First-principles data

Task: estimate the transition-state theory on HSE06-D3(BJ)//r2SCAN+rVV10 (no better than guessing on published processes) result for the initial uptake of MoOCl4 with no inhibitor on Si(100)-(2×1), with one NH2 and one H on each dimer, and every NH2 on the same side of the row versus amorphous SiO2 with 4.1 OH per nm² (P_prec = 10 Pa) (remark: r2SCAN+rVV10 missed its lab check on sticking probabilities; first steps on ideal surfaces, not a film's selectivity; one patch of a glass that a learned potential made; the slab has a lower form; this approach missed its lab check on selectivity).
Answer: log10 rate ratio for precursor uptake on nitrided Si versus SiO2 (nitrided Si over SiO2) at 250 °C 1.1, log10 rate ratio for precursor uptake on nitrided Si versus SiO2 (nitrided Si over SiO2) at 400 °C 1.9 and log10 rate ratio for precursor uptake on nitrided Si versus SiO2 (nitrided Si over SiO2) at 550 °C 2.4